| Crystal | Case | Method | Remark | Result |
|---|---|---|---|---|
| a-HfO2 slab with 6.7 surface OH per nm² | reaction O-H* + Hf(MeCp)2Me(OMe) → O-Hf(MeCp)2(OMe)* + CH4 (Hf(MeCp)2Me(OMe) = methoxo(methyl)bis(methylcyclopentadienyl)hafnium) at a full inhibitor layer of ethanol (bound by EtOH + OH* → C2H5O* + H2O; 5.9 per nm²), simulation cell cross-section 1.19 nm² | r2SCAN+rVV10 | a surface atom is drawn up, over an unknown barrier; an unconfirmed saddle; one patch of a glass that a learned potential made | Bader charge of the reacting O atom at the transition state -1.30 e; Bader charge of the reacting H atom at the transition state 0.47 e; Bader charge of the reacting Hf atom at the transition state 2.38 e; Bader charge of the reacting C atom at the transition state -0.44 e |
| α-cristobalite SiO2(101) with 4.9 NH2 per nm² | tricarbonyl(trimethylenemethane)ruthenium adsorbed, 1.63 nm² cell | r2SCAN+rVV10 | the slab has a lower form; the surface is metastable, as it has a lower form | shortest distance from the molecule's H to the surface's O 2.38 Å; net Bader charge of the adsorbed molecule -0.01 e |
| native oxide of Co metal (wurtzite CoO(0001) model, 5.7 bridging OH groups per nm²) | reaction Ru(tmm)(CO)3 → Ru(tmm)(CO)2* + CO (Ru(tmm)(CO)3 = tricarbonyl(trimethylenemethane)ruthenium) at a full inhibitor layer of ethanol (bound by EtOH + OH* → C2H5O* + H2O; 5.7 per nm²), less one molecule per cell,, simulation cell cross-section 1.40 nm² | optB88-vdW//r2SCAN+rVV10 | not checked against measurements; from a constrained structure, not a true saddle; this method nearly closes the oxide's gap | transition-state energy (relative to the separated reactants) 1.95 eV; activation barrier (from the adsorbed state) 2.44 eV; shift of the transition-state energy by the inhibitor (inhibited less uninhibited surface, each at its best site) 1.32 eV |
| a-Al2O3 slab with 7.2 surface OH per nm² | MoO2Cl2 adsorbed on a full inhibitor layer of butylsilane (bound by SiH3(nBu) + H* → SiC4H11* + H2; 2.7 per nm²), simulation cell cross-section 1.11 nm² | optB88-vdW//r2SCAN+rVV10 | not checked against measurements; one patch of a glass that a learned potential made; the slab has a lower form | molecular adsorption energy (negative if bound) -0.82 eV |
| clean (110) surface of tungsten | reaction C3H7O* + H2 → iPrOH + H* at a full inhibitor layer of isopropanol (bound by iPrOH → C3H7O* + ½ H2; 4.0 per nm²), 1.48 nm² slab cell, gas phase at 10 Pa | transition-state theory on optB88-vdW//r2SCAN+rVV10 | r2SCAN+rVV10 missed its lab check on layers' densities and losses | Arrhenius activation energy of desorption of the gaseous product (250 °C) 0.47 eV; log10 of the rate constant of desorption of the gaseous product in s⁻¹ (250 °C) 13.0 |
| Cl/Si0.5Ge0.5(100)-(2×1) (two Cl per dimer, one on each atom) | SiCl4 adsorbed, simulation cell cross-section 1.22 nm² | r2SCAN+rVV10 | not checked against measurements; one random arrangement of the alloy | molecular adsorption energy (negative if bound) -0.29 eV |
| clean (111) surface of rhodium | reaction Hf(NMe2)4 → C8H23HfN4* + H* (by C-H scission; Hf(NMe2)4 = tetrakis(dimethylamido)hafnium) at a full inhibitor layer of (dimethylamino)trimethylsilane (bound by SiMe3(NMe2) → SiC5H14N* + ½ H2; 2.0 per nm²), less one molecule per cell,, 0.99 nm² slab cell, gas phase at 10 Pa | transition-state theory on optB88-vdW//r2SCAN+rVV10 | not checked against measurements; its electronic state is in doubt; r2SCAN+rVV10's magnetism here may be an artefact; with estimated vibrations | Arrhenius activation energy of the reaction from the adsorbed state (250 °C) 0.32 eV; log10 of the rate constant of the reaction from the adsorbed state in s⁻¹ (250 °C) 5.4; log10 of the reverse rate constant in s⁻¹ (250 °C) 6.8; log10 of the reaction probability per collision (250 °C) -1.9 |
| a-Si3N4 surface bearing 4.3 NH2 groups and 4.3 NH groups per nm² | reaction [C2H4S2]H* + Hf(NMe2)4 → [C2H4S2]Hf(NMe2)3* + HNMe2 (Hf(NMe2)4 = tetrakis(dimethylamido)hafnium) at a full inhibitor layer of 1,2-ethanedithiol (bound by ethanedithiol + NH2* → C2H5S2* + NH3; 3.4 per nm²), 1.16 nm² slab cell, gas phase at 10 Pa | transition-state theory on optB88-vdW//r2SCAN+rVV10 | not checked against measurements; its edge-sharing tetrahedra may be unusually reactive; one patch of a glass that a learned potential made; the reference layer relaxed to a lower form; the slab has a lower form; the top may be a constrained point on the way into the layer; with estimated vibrations | Arrhenius activation energy of the reaction from the adsorbed state (250 °C) 0.21 eV; log10 of the rate constant of the reaction from the adsorbed state in s⁻¹ (250 °C) 11.0; log10 of the reverse rate constant in s⁻¹ (250 °C) 5.7; log10 of the reaction probability per collision (250 °C) -0.1 |
| clean (111) surface of copper | reaction Ru(PhEt)(Et-chd) → Ru(Et-chd)* + PhEt* (Ru(PhEt)(Et-chd) = (1-ethyl-1,4-cyclohexadiene)(ethylbenzene)ruthenium) at a full inhibitor layer of 3-hexyne (bound by hexyne → C6H9* + ½ H2; 2.7 per nm²), less one molecule per cell,, 1.48 nm² slab cell, gas phase at 10 Pa | transition-state theory on optB88-vdW//r2SCAN+rVV10 | not checked against measurements; from a constrained structure, not a true saddle; the inhibitors move aside, over an unknown barrier; with estimated vibrations | Arrhenius activation energy of the reaction from the adsorbed state (250 °C) 1.02 eV; log10 of the rate constant of the reaction from the adsorbed state in s⁻¹ (250 °C) 4.3; log10 of the reverse rate constant in s⁻¹ (250 °C) 8.5; log10 of the forward rate per site in s⁻¹, ignoring the reverse reaction (250 °C) 0.5 |
| bare TiN(100) | reaction RuCpEt(CO)2 → Ru(C5H5)Et(CO)* + CO* (RuCpEt(CO)2 = dicarbonyl(cyclopentadienyl)(ethyl)ruthenium) at a full inhibitor layer of acetylacetone (enol) (bound by Hacac → C5H7O2* + ½ H2; 3.4 per nm²), less one molecule per cell,, 1.78 nm² cell, gas at 10 Pa | transition-state theory on optB88-vdW//r2SCAN+rVV10 | not checked against measurements; an unconfirmed saddle; its electronic state is in doubt; the product can fall back, so it assumes a further step that takes 1 s; with estimated vibrations | log10 of the net rate per site in s⁻¹, ignoring competing reactions (150 °C) -24.4; log10 of the net rate per site in s⁻¹, ignoring competing reactions (250 °C) -22.9; log10 of the net rate per site in s⁻¹, ignoring competing reactions (350 °C) -21.8 |
| bare Ru(0001) versus α-cristobalite SiO2(101) with 4.9 NH2 per nm² | initial uptake of tricarbonyl(trimethylenemethane)ruthenium with no inhibitor, at 10 Pa precursor | transition-state theory on optB88-vdW//r2SCAN+rVV10 (no better than guessing on published processes) | r2SCAN+rVV10 missed its lab check on sticking probabilities; first steps on ideal surfaces, not a film's selectivity; the limits are for a further step that takes 1 s or no time; the slab has a lower form; this approach missed its lab check on selectivity; uptake on Ru(0001) may be too high; uptake on aminated cristobalite may be too low | lower limit of log10 of the uptake rate on Ru(0001) over that on aminated cristobalite (150 °C) 9.7; lower limit of log10 of the uptake rate on Ru(0001) over that on aminated cristobalite (250 °C) 8.8; lower limit of log10 of the uptake rate on Ru(0001) over that on aminated cristobalite (350 °C) 8.1; upper limit of log10 of the uptake rate on Ru(0001) over that on aminated cristobalite (150 °C) 13.4; upper limit of log10 of the uptake rate on Ru(0001) over that on aminated cristobalite (250 °C) 12.4; upper limit of log10 of the uptake rate on Ru(0001) over that on aminated cristobalite (350 °C) 11.1 |
| a-InGaZnO4 slab with 6.9 surface OH per nm² | reaction O-H* + Hf(OtBu)4 → O-Hf(OtBu)3* + tBuOH (Hf(OtBu)4 = tetrakis(tert-butoxo)hafnium), simulation cell cross-section 2.33 nm² | rev-vdW-DF2//r2SCAN+rVV10 | not checked against measurements; one patch of a glass that a learned potential made; the slab has a lower form | reaction energy (from the separated reactants to the adsorbed products) -2.12 eV; reaction energy (from the separated reactants to the separated products) -1.61 eV; desorption energy of the gaseous product 0.51 eV |